With HSE06 on r2SCAN geometries, we obtain for a Zn atom (bonded to 4 O; 3.72 Å from the defect) (the higher in coupling of 2 such) at an O vacancy holding two H (charge +2; as one H on metal and a hydroxyl; the missing O was bonded to 2 Ga and 1 Zn; nearest metals Ga at 1.4 Å, Zn at 1.9 Å, Ga at 2.3 Å, Zn at 3.6 Å and Zn at 3.6 Å) in Ga-Zn-O in the amorphous phase (Ga:Zn at. ratio 1:5) (remark: such values missed their lab check; a learned potential made the glass; includes a lasting rearrangement of the glass; the sign means little, as η is near 1) a quadrupole coupling C_Q of ⁶⁷Zn of -16.5 MHz. With rev-vdW-DF2, we obtain for the reaction Rh(C2H4)2(acac)* → Rh(CH3C(O)CHC(CH2)O)(C2H4)2* + H* on Rh(211) (acac: acetylacetonate) (remark: this method missed its lab check) an activation barrier from the adsorbed reactant of 0.34 eV and an energy of the transition state relative to the gas-phase reactant of -2.42 eV. Calculations on the gas-phase dissociative electron attachment e⁻ + AgCl(PH3) → AgCl⁻ + PH3 with ωB97M-V//ωB97X-D3(BJ) (remark: not checked against measurements) yield a thermochemical threshold energy at 0 K of -0.19 eV. Calculations on the gas-phase dissociative electron attachment e⁻ + Zr(NEt2) → Zr⁻ + NEt2 with CCSD(T)//ωB97X-D3(BJ) (remark: not checked against measurements; a ground state's spin is unsure; an atom's spin-orbit lowering may be too small) yield a thermochemical threshold energy at 0 K of 3.29 eV. Calculations on the reaction WO2Cl2* + BH2* → WO2Cl* + BH2Cl* on W(110) with rev-vdW-DF2 (remark: an earlier saddle may be higher) yield a W-Cl distance in the transition state (breaking bond) of 3.71 Å, a Cl-B distance in the transition state (forming bond) of 2.23 Å, a magnitude of the transition state's imaginary frequency (rigid slab) of 227 cm-1, a net Bader charge on the adsorbate in the transition state of -2.16 e and a zero-point correction to the forward barrier of 0.02 eV. Calculations on the H<sub>2</sub> adsorbate on Mo(110) with r2SCAN+rVV10//rev-vdW-DF2 (remark: the same calculation in rev-vdW-DF2 missed its lab check) yield an adsorption energy (negative if bound) of -0.49 eV. Calculations on the reaction Al* + 3 F* → Al vacancy + AlF3(g) at a top Al atom (originally bonded to 6 F) on six-coordinate site of α-AlF<sub>3</sub>(01-12) (1.92 nm² surface cell) with RPBE//r2SCAN+rVV10 (remark: not checked against measurements) yield a desorption energy of the etch product of 3.32 eV. Calculations on the breaking of the P–O linkage by HF in water for phosphosilicate glass modeled as the PO(OH)<sub>2</sub>-OPO(OH)<sub>2</sub> cluster (3 added explicit waters, c(etchant) = 1 mol/L, along the associative path) with LC-ωPBE-D3(BJ)/SMD//B3LYP-D4 (remark: this method missed its lab check) yield a Gibbs energy barrier at 25 °C (largest rise from the reactants or any minimum reached first) of 84.2 kJ/mol and a log10 of the Eyring rate per bond in s⁻¹ (25 °C, 1 mol/L of etchant) of -2.0. Calculations on an extra Ir atom in amorphous Mo2C (relaxed from the largest voids, mean over sites) with r²SCAN (remark: a learned potential made the glass) yield a Bader charge of Ir (at the easiest hop's saddle) of -0.75 e, a Bader volume of Ir (at the easiest hop's saddle) of 17.6 Å³, a magnetic moment of Ir (at the easiest hop's saddle) of 0.0 μB and a distance from Ir to its nearest atom (at the easiest hop's saddle) of 2.17 Å. Calculations on atomic Al adsorbed on Al-terminated Al<sub>3</sub>Ta(110) (surface cell area 1.4 nm²) with rev-vdW-DF2 (remark: not checked against measurements; lies above a mixture of thinner and denser layers in rev-vdW-DF2) yield a mean formation energy per adsorbate (2.2 per nm², against Al(s)) of 0.21 eV, a mean formation energy per adsorbate (4.3 per nm², against Al(s)) of 0.14 eV, a mean formation energy per adsorbate (6.5 per nm², against Al(s)) of 0.11 eV, a mean formation energy per adsorbate (8.6 per nm², against Al(s)) of 0.07 eV, a mean formation energy per adsorbate (10.8 per nm², against Al(s)) of 0.07 eV and a mean formation energy per adsorbate (12.9 per nm², against Al(s)) of 0.05 eV. With RPBE//r2SCAN+rVV10, we obtain for the reaction SiH3Cl(g) → SiH2Cl* + H* (dissociative adsorption) at neighbouring atoms of two dimers in one row (bare Si and bare Si) on bare Si(001)-2×1 surface (2.36 nm² surface cell) (remark: r2SCAN+rVV10 missed its lab check on barriers; the path was followed in a higher electronic state) an activation barrier (from the adsorbed state) of 0.46 eV, a transition-state energy (relative to the separated reactants) of 0.45 eV and a reverse barrier of 1.78 eV. With LDA, we obtain for ZB Al<sub>0.67</sub>Sc<sub>0.33</sub>N containing 8.33% indium (cation basis) (no applied stress, one SQS realization with cell contents Al<sub>28</sub>Sc<sub>16</sub>In<sub>4</sub>N<sub>48</sub>) (remark: not checked against measurements) a lattice constant a of 4.542 Å. With RPA+rSE@PBEsol//r2SCAN+rVV10, we obtain for HfCl<sub>4</sub> on hydroxylated m-HfO<sub>2</sub>(-111) (2.3 terminal OH, 2.3 bridging OH, 2.3 H<sub>2</sub>O per nm²) (associative (non-dissociative) adsorption at 0.76 nm⁻²) (remark: not checked against measurements; a bond of the surface opens) an adsorption energy (negative if bound) of -2.86 eV. With RPBE on rescaled r2SCAN geometries, we obtain for an isolated [110] nanowire with a diameter of 0.63 nm, made of iridium (Fm-3m) (periodic cell containing 6 atoms) (remark: this method missed its lab check on elements' work functions; the relaxation wasn't fully converged) a work function of 5.00 eV. Calculations on C on In's site in zinc-blende InP (F-43m) (charge +1, no free-carrier scattering) with HSE06 (partly with r2SCAN force constants) + T-matrix and Boltzmann transport (remark: the same calculation in r2SCAN missed its lab check on dopants that give free carriers; the defect's scattering is probably a little low) yield a threshold defect concentration (lowering the lattice thermal conductivity at 300 K by 10%) of 3.5e+18 cm⁻³ and a threshold defect concentration (lowering the lattice thermal conductivity at 300 K by 50%) of 4.9e+19 cm⁻³. Calculations on Ti-site co-substituted SrTiO<sub>3</sub> perovskite (1 Al + 1 Ta, 4-f.u. cell) (lowest arrangement found, stress-free, space group P4/m, pseudocubic axes a ≤ b ≤ c, single domain at 0 K and fixed strain) with LDA (remark: the same calculation in r2SCAN+rVV10 missed its lab check; omits the quantum motion that keeps real SrTiO3 non-polar) yield a permittivity between fields of ±1 MV/cm (along c) of 80.6, a polarization induced by 1 MV/cm (along c) of 7.05 μC/cm² and an energy density stored at 1 MV/cm (along c) of 3.18 J/cm³. Calculations on a Ga atom (bonded to 4 O; 2.68 Å from the defect) at interstitial H (charge -1; as a hydroxyl; nearest metals Ga at 2.4 Å, Ga at 2.5 Å, Ga at 2.7 Å, In at 2.8 Å and Ga at 2.9 Å) in amorphous InGaZnO4 with r²SCAN (remark: such values missed their lab check; a learned potential made the glass; it may ionize in a larger cell; metals trap two of the electrons, and in HSE06 such forms are almost never as stable as charge +1) yield a quadrupole coupling C_Q of ⁷¹Ga of 20.7 MHz and a field-gradient asymmetry η of 0.79. Calculations on O bound to the Ni vacancy in trinickel silicide (Pm-3m) (O adjacent to 1 Si and 2 Ni, including the cost of creating the vacancy, H<sub>2</sub>O as O source with H<sub>2</sub> as by-product, elemental reservoir for the removed Ni) with RPBE on rescaled r2SCAN geometries (remark: not checked against measurements) yield a solution energy (without zero-point energy) of 3.70 eV and a solution energy (with zero-point energy from r2SCAN) of 3.49 eV. Calculations on N_O in a-Ga<sub>2</sub>O<sub>3</sub> (in place of an O atom that had three Ga nearest neighbors at 1.86, 1.89 and 1.96 Å) with HISS (remark: a learned potential made the glass; not checked against measurements, and a related check on crystals missed; a single hole may be bound too weakly; one site in one model) yield a transition level below conduction band (+1/0) of 2.44 eV, a transition level below conduction band (0/-1) of 2.05 eV, a transition level above valence band (+1/0) of 2.21 eV and a transition level above valence band (0/-1) of 2.59 eV. Calculations on the reaction AlCpI* → AlI* + (Cp)* on Al-terminated θ-CuAl2(001) with rev-vdW-DF2 yield a Al-C distance in the transition state (breaking bond) of 3.01 Å, a magnitude of the transition state's imaginary frequency (rigid slab) of 17 cm-1, a net Bader charge on the adsorbate in the transition state of -1.90 e and a zero-point correction to the forward barrier of -0.06 eV. Calculations on the gas-phase dissociation MoCpCl⁻ → MoCl + Cp⁻ with ωB97M-V//ωB97X-D3(BJ) (remark: not checked against measurements) yield a dissociation energy at 0 K of 2.97 eV. Calculations on Ru5Si3 (Pbam) (r2SCAN structure, axes c < a < b) with r2SCAN + SOC yield a product ρλ of resistivity and mean free path (constant mean free path, along a) of 24.6 ×10⁻¹⁶ Ω m², a product ρλ of resistivity and mean free path (constant mean free path, along b) of 26.8 ×10⁻¹⁶ Ω m², a product ρλ of resistivity and mean free path (constant mean free path, along c) of 10.0 ×10⁻¹⁶ Ω m² and a product ρλ of resistivity and mean free path (constant mean free path, from the conductivity's mean over directions) of 16.9 ×10⁻¹⁶ Ω m². With transition-state theory on r2SCAN+rVV10, we obtain for the reaction C6H5S* + H2 → PhSH + H* at a full inhibitor layer of benzenethiol (bound by PhSH + NH2* → C6H5S* + NH3; 3.4 per nm²) on amorphous Si3N4 with 4.3 NH2 and 4.3 NH per nm² (1.16 nm² cell, gas at 10 Pa) (remark: this method missed its lab check on layers' densities and losses; its edge-sharing tetrahedra may be unusually reactive; one patch of a glass that a learned potential made; the slab has a lower form) a log10 of the rate constant of desorption of the gaseous product in s⁻¹ (250 °C) of 10.6 and a log10 of the reaction probability per collision (250 °C) of -23.2. With LDA, we obtain for tetragonal (P42/nmc) HfO2 with Y on 3.12% of the cation sites and Ta on 3.12% of the cation sites (stress-free, one quasi-random Hf30YTaO64 cell) (remark: not checked against measurements) a shortest edge of the pseudocubic cell of 5.007 Å, a middle edge of the pseudocubic cell of 5.013 Å and a longest edge of the pseudocubic cell of 5.106 Å.